{"compound": "OH-terminated α-cristobalite SiO2(101) bearing 4.9 single Si–OH groups per square nanometer", "system": "C atom (in a molecule with no bond to the surface; bonded to 2 H and 2 C) of intact adsorbed (2,4-dimethylpentadienyl)(ethylcyclopentadienyl)ruthenium, coverage 0.61 per nm²", "method": "r2SCAN+rVV10", "C–H bond length [Å]": 1.09, "smallest bond length d(C–C) [Å]": 1.49, "longest C-C bond distance [Å]": 1.53, "vertical position with respect to the top non-H surface atom prior to adsorption [Å]": 3.0}
{"compound": "bare, unpassivated (0001) surface of the α polymorph of Al2O3", "system": "C atom (in C5H7O2; bonded to H and 2 C) of reacted acetylacetone (enol) (split into C5H7O2 (on Al) and H (on O)), coverage 0.73 per nm²", "method": "r2SCAN+rVV10", "remark": "other products may be lower", "C–H bond length [Å]": 1.08, "smallest bond length d(C–C) [Å]": 1.40, "longest C-C bond distance [Å]": 1.41, "vertical position with respect to the top non-H surface atom prior to adsorption [Å]": 3.1}